Calculated properties

PBEsol predicts that Rb₂CdSnBr₆ (space group #146) has a volume of 34.2 Å³/atom.
r2SCAN+D3(BJ) gives PtTe (space group #166) ((0001) biaxial strain, ε = +0.8%) a lowest q = 0 optical phonon frequency ν_opt (minus sign if imaginary) of 86.76 1/cm.
PBEsol predicts that tetragonal Mn₃Ge (remark: not the ground state; without LO-TO splitting) has a highest optical phonon frequency at Γ of 318 1/cm.
optB88-vdW predicts that Pt2ZnAl (space group P4/mmm) has a density of states within about 0.4 eV of the Fermi energy of 0.259 states/eV per atom.
PBEsol predicts that Ti₂RuPdGa₂ (space group #187) (under 12 GPa pressure) has a lowest q = 0 optical phonon frequency ν_opt (minus sign if imaginary) of 20.34 1/cm.
PBEsol predicts that L12 ZrRh₃ ((111) biaxial strain, ε = +3.6%) has a lowest q = 0 optical phonon frequency ν_opt (minus sign if imaginary) of 112.1 1/cm.
evGW0@r2SCAN gives SnSi₇ (space group #8) a theoretical direct gap E_g,dir of 1.132 eV.
PET-OMAD-S (machine-learned potential) gives PtPd (space group #187) a volume of 14.8 Å³/atom.
LDA gives zirconium ditelluride (space group #166) a volume of 28.8 Å³/atom.
LDA+SOC predicts that TaMoVCrC2 (space group P4mm) (-2% uniaxial strain along [110]) has a density of states within about 0.2 eV of the Fermi energy of 0.564 states/eV per atom.
HSE06 predicts that Zr5TiSn2 (space group I4/mmm) has a speed of sound (longitudinal, polycrystalline) of 4.933 km s⁻¹, a polycrystalline transverse sound velocity of 2.632 km s⁻¹ and an elastic Debye temperature θ_D of 314.8 K.
PBEsol gives CuAlSTe (space group Cc) (+1% biaxial strain in the (001) plane) a lowest q = 0 optical phonon frequency ν_opt (minus sign if imaginary) of 68.68 1/cm.
vdW-DF3-opt2 gives Mg2RhAl3 (space group R-3m) a heat of formation of -0.41 eV per atom.
LDA predicts that Ti₃SeO₅ (space group #157) (remark: without LO-TO splitting) has a highest optical phonon frequency at Γ of 637 1/cm.
r2SCAN+D4 predicts that SrMgZnAl (space group #216) (under 1.5 GPa pressure) has a density of states within about 0.2 eV of the Fermi energy of 0.301 states/eV per atom and an avg. Fermi velocity v_F of 9.364 10⁵ m/s.
r2SCAN predicts that InGa₂Al₃As₆ (space group #156) ((0001) biaxial strain, ε = +4.5%) has an energy difference ΔE with respect to the unstrained lattice of 44.65 meV/atom and a mean biaxial stress (tension positive) of 6.183 GPa.
vdW-DF2 predicts that YHfRuAg (space group #99) has a density of states within about 0.2 eV of the Fermi energy of 0.804 states/eV per atom and an avg. Fermi velocity v_F of 3.574 10⁵ m/s.
PET-OMat-S (machine-learned potential) predicts that Sc2ZrIn (space group Pmm2) has a volume of 23.3 Å³/atom.
HSE06 predicts that GdGaAl3 (space group I4mm) has a theoretical bandgap energy of 0.00 eV.
HSE06+D3 predicts that ScInCl₄Br₂ (space group #5) has a volume of 29.0 Å³/atom.
HSE03 predicts that B2 rhodium aluminide (remark: without LO-TO splitting) has a highest optical phonon frequency at Γ of 283 1/cm.
HSE06 predicts that VCu (space group #123) has a lowest q = 0 optical phonon frequency ν_opt (minus sign if imaginary) of 210.7 1/cm.
PBEsol gives Au2InGaTe4 (space group I-42m) (on the lattice of Ag2InGaTe4) a lowest q = 0 optical phonon frequency ν_opt (minus sign if imaginary) of 17.33 1/cm.
PBEsol gives ZrPd₃Au₂ (space group #65) a density of states within about 0.2 eV of the Fermi energy of 0.358 states/eV per atom.